Calculated properties

Formula  Case  Method  Remark  Result
amorphous InGaZnO$_{4}$ generated with a cooling rate of 3 K/ps  Zn atom (bonded to 4 O; 2.57 Å from the defect) at interstitial H (charge -1; as a hydroxyl; nearest metals Zn at 2.3 Å, Zn at 2.6 Å, Zn at 2.6 Å, In at 2.7 Å and Zn at 2.9 Å)  r2SCAN  not checked against measurements; a learned potential made the glass; metals trap two of the electrons, and in HSE06 such forms are almost never as stable as charge +1; includes a lasting rearrangement of the glass; without the cell's charged background, about 0.2 eV higher per unit of positive charge; with the core hole its sign may differ  Zn 1s binding energy shift without final-state effects, relative to the Zn average in the defect-free film 0.07 eV; initial-state Zn 1s core-level binding energy shift relative to the same atom in the defect-free structure 0.27 eV
hydroxylated α-cristobalite SiO$_{2}$(101) (single silanols, 4.9 OH/nm²)  band of the bend of OH bonded to Si (mixed with the Si-O stretch of OH bonded to Si; one mode per cell) at the reacting site before the step O-HfCl3* + H2S → O-HfCl2(SH)* + HCl (earlier: HfCl4 binds at O-H and loses Cl as HCl), 1.6 nm² supercell  r²SCAN+rVV10  -  portion of the band attributable to the stated motion 52 %